Calculated properties

## MnFeCoSn (space group No. 47), lattice parameters set to MnCoRuSn values
PBEsol+DMFT results
largest long-lived d-shell local moment in the paramagnetic state: 3.521 μB
maximum equal-time d-shell moment: 3.682 μB